Calculated properties

Zn-doped Σ3 (111)[1-10] coherent twin grain boundary of fcc Ir, substitutional at Ir site, 5.21 solute atoms/nm² by PBEsol + spin-orbit coupling + Landauer transport (remark: the same calculation in r2SCAN missed its lab check on pure metals' clean boundaries; may not be converged) -> specific resistance added to the clean boundary's 0.527 fΩ m², specific resistance 0.665 fΩ m², mean electron reflection probability 54.7 %, Landauer conductance per area 0.8234 ×10¹⁵ S/m²
Cl at the Σ9 symmetric tilt GB in bcc W with boundary plane (114) and tilt axis [1-10], interstitial impurity, 4.69 impurity atoms per nm² by PBEsol + Landauer transport (remark: the same calculation in r2SCAN missed its lab check on pure metals' clean boundaries; the solute changed the boundary's structure; the functionals differ widely on the added resistance; may not be converged) -> specific resistance added to the clean boundary's 0.38 fΩ m², specific resistance 1.60 fΩ m², mean electron reflection probability 60.4 %, Landauer conductance per area 0.3772 ×10¹⁵ S/m²
Sc solute at the Σ5 (310)[001] STGB in bcc Mo, substitutional at Mo site, 3.19 solute atoms/nm² by LAK + Landauer transport (remark: the same calculation in r2SCAN missed its lab check on pure metals' clean boundaries; may not be converged) -> specific resistance added to the clean boundary's 0.352 fΩ m², specific resistance 1.06 fΩ m², mean electron reflection probability 55.5 %, Landauer conductance per area 0.5262 ×10¹⁵ S/m²
Co at the Σ7(321)[-111] symmetric tilt GB in fcc Cu, substitutional at Cu site, 4.18 solute atoms/nm² by r²SCAN + Landauer transport (remark: this method missed its lab check on pure metals' clean boundaries; the solute hardly binds there; the solute's site lies off the boundary plane; the functionals differ widely on the added resistance; what a magnetic solute adds depends strongly on the functional; may not be converged) -> specific resistance added to the clean boundary's 0.096 fΩ m², specific resistance 0.252 fΩ m², mean electron reflection probability 22.4 %, Landauer conductance per area 0.8874 ×10¹⁵ S/m²